Computed values

TiV2N (C2221), (021) surface; r²SCAN; surface energy γ 2.90 J m-2
(015) Ir2Al3 surface (#71); r²SCAN; work function φ 4.64 eV
Pd2Si3 (#194); r²SCAN; volume 15.7 Å3/atom
MnPtBe2 (Fm-3m), (100) surface; r²SCAN; surface energy γ 2.02 J m-2
Ba3MgTa2O9 (P63/mmc), (11-20) surface; r²SCAN (remark: may be polar); surface energy γ 2.62 J m-2
NaGaO2 (#33); HSE06; calculated bandgap 4.66 eV
SrBi2O6 (#162); HSE06; n-type Fermi surface complexity factor N_v*K* from HSE06 1; effective mass m* of electrons along the axis of smallest mass from the HSE06 hybrid functional 0.38 m_0; m_e* (HSE06, heaviest direction) 0.55 m_0; minimum same-k energy spacing from the lowest conduction band to the next near the conduction band minimum in HSE06 2.43 eV; assured N_v*K* for electrons (HSE06) 1; assured DOS mass m_d* for electrons from HSE06 0.42 m_0
LiCuF4 (#140); r²SCAN+U; formation enthalpy -2.05 eV atom⁻¹
TbAg8Al4 (I4/mmm); r²SCAN; formation enthalpy -0.07 eV atom⁻¹
MnCr2Se4 (#12); r²SCAN+rVV10; formation enthalpy -0.88 eV atom⁻¹
Mn2ScO4 (Imma); r²SCAN; volume 11.6 Å3/atom
ZrSnO4 (#13); r²SCAN0; formation enthalpy -2.80 eV atom⁻¹
ZnBe3Te4 (#121); the study of doping limits (r²SCAN+rVV10, against HSE06's band edges); E_pin(p-type) − E_VBM -0.85 eV; upper limit of the Fermi level under n-type doping, measured down from the CBM 0.83 eV
(010) VMnGa5 surface (#65); r²SCAN; surface energy γ 1.27 J m-2
(331) NbCoSn half-Heusler surface, treated as non-magnetic; r²SCAN (remark: may be polar); surface energy γ 2.37 J m-2
Cs2LiAsO4 (#36); derived from the study of a defect (r²SCAN, against HSE06's band edges), and from the study of self-trapping (r²SCAN, with the carrier's self-interaction removed); energy cost of replacing a hole with a proton -0.85 eV